Simulation summary

[r²SCAN+rVV10] Ba2AgP [#166]: average frequency weighted by the Ba partial VDOS = 79 cm⁻¹, average frequency weighted by the Ag partial VDOS = 51 cm⁻¹, average frequency weighted by the P partial VDOS = 183 cm⁻¹
[r²SCAN+U] Zn2MnO4 [#95]: average frequency weighted by the Zn partial VDOS = 183 cm⁻¹, average frequency weighted by the Mn partial VDOS = 343 cm⁻¹, average frequency weighted by the O partial VDOS = 463 cm⁻¹
[DFT (r2SCAN)] Ca3Zn2P4 [#12]: average frequency weighted by the Ca partial VDOS = 172 cm⁻¹, average frequency weighted by the Zn partial VDOS = 141 cm⁻¹, average frequency weighted by the P partial VDOS = 242 cm⁻¹
[r²SCAN+U] Sr2NiWO6 (strontium nickel tungstate) [#87]: average frequency weighted by the Sr partial VDOS = 127 cm⁻¹, average frequency weighted by the Ni partial VDOS = 228 cm⁻¹, average frequency weighted by the W partial VDOS = 199 cm⁻¹, average frequency weighted by the O partial VDOS = 424 cm⁻¹
[DFT (r2SCAN)] BaCaN4 [#5]: average frequency weighted by the Ba partial VDOS = 103 cm⁻¹, average frequency weighted by the Ca partial VDOS = 167 cm⁻¹, average frequency weighted by the N partial VDOS = 467 cm⁻¹
[DFT (r2SCAN)] skutterudite Sn3Ir2Se3: average frequency weighted by the Sn partial VDOS = 146 cm⁻¹, average frequency weighted by the Ir partial VDOS = 144 cm⁻¹, average frequency weighted by the Se partial VDOS = 173 cm⁻¹
[DFT (r2SCAN)] CoZr6Cl15 [#229]: average frequency weighted by the Co partial VDOS = 284 cm⁻¹, average frequency weighted by the Zr partial VDOS = 180 cm⁻¹, average frequency weighted by the Cl partial VDOS = 179 cm⁻¹
[r²SCAN+rVV10] Si2Te [#63]: average frequency weighted by the Si partial VDOS = 324 cm⁻¹, average frequency weighted by the Te partial VDOS = 97 cm⁻¹
[DFT (r2SCAN)] BiGaRuO6 [#102]: average frequency weighted by the Bi partial VDOS = 145 cm⁻¹, average frequency weighted by the Ga partial VDOS = 211 cm⁻¹, average frequency weighted by the Ru partial VDOS = 267 cm⁻¹, average frequency weighted by the O partial VDOS = 438 cm⁻¹
[DFT (r2SCAN)] aluminate sodalite Cd4Al6O12S: average frequency weighted by the Cd partial VDOS = 119 cm⁻¹, average frequency weighted by the Al partial VDOS = 487 cm⁻¹, average frequency weighted by the O partial VDOS = 485 cm⁻¹, average frequency weighted by the S partial VDOS = 245 cm⁻¹
[r²SCAN+rVV10] HgBeTe2 [#122]: average frequency weighted by the Hg partial VDOS = 63 cm⁻¹, average frequency weighted by the Be partial VDOS = 417 cm⁻¹, average frequency weighted by the Te partial VDOS = 115 cm⁻¹
[DFT (r2SCAN)] ZrTaC2 [#166]: average frequency weighted by the Zr partial VDOS = 217 cm⁻¹, average frequency weighted by the Ta partial VDOS = 141 cm⁻¹, average frequency weighted by the C partial VDOS = 570 cm⁻¹
[r²SCAN+rVV10] CaAl2Te4 [P4/nbm]: average frequency weighted by the Ca partial VDOS = 111 cm⁻¹, average frequency weighted by the Al partial VDOS = 279 cm⁻¹, average frequency weighted by the Te partial VDOS = 99 cm⁻¹
[r²SCAN+rVV10] Ba6Te3Se2S [#12]: average frequency weighted by the Ba partial VDOS = 84 cm⁻¹, average frequency weighted by the Te partial VDOS = 87 cm⁻¹, average frequency weighted by the Se partial VDOS = 106 cm⁻¹, average frequency weighted by the S partial VDOS = 156 cm⁻¹
[DFT (r2SCAN)] Y2TeO6 [#14]: average frequency weighted by the Y partial VDOS = 185 cm⁻¹, average frequency weighted by the Te partial VDOS = 264 cm⁻¹, average frequency weighted by the O partial VDOS = 446 cm⁻¹
[DFT (r2SCAN)] Sr6Ru3O14 [#143]: phonon band centre = 296 cm⁻¹, Debye temperature θD from the average phonon frequency = 567 K, widest phononic band gap = 79 cm⁻¹, zero-point vibrational energy (ZPVE) = 55.0 meV atom⁻¹, specific heat capacity at constant volume cV (T = 298 K) = 0.446 J/(g K)